With r²SCAN, we obtain for Ca2Mg12Sn7 (space group P-6, no. 174) a mass density of 3.82 g/cm^3, a cohesive energy per atom of 2.60 eV per atom and a density of states at the Fermi energy of 0.181 per eV per atom.
With r2SCAN's bands fitted to HSE06's (with spin-orbit coupling), we obtain for BeO (space group Pnnm, no. 58) (temperature: 300, bands: hse06, carriers: holes, doping: 19) a band gap used in the calculation (HSE06 with spin-orbit coupling) of 9.40 eV.